Simulation summary

compound  symmetry  functional  electron mass (in the ab plane) [m_e]  electron mass (along c) [m_e]
AgNi$_2$RuO$_6$  R3, #146  r2SCAN+U  2.4  1.5